DFT results

When Mg2O6SnZr (R3, No. 146) is calculated with TPSS, the volume is 11.5 Å³ per atom.

We ran LDA+U on AgCs2F6Rh (Fm-3m, No. 225) and found that its electron effective mass is 0.93 electron masses.

When Si7Sn9 (P3m1, No. 156) is calculated with OFR2 (remark: doubtful: it includes the strain energy of another functional's geometry), the formation energy is 0.18 eV per atom.

When CH7Ga3O (P-1, No. 2) is calculated with rVV10 (remark: doubtful), the electron effective mass is 1.27 electron masses.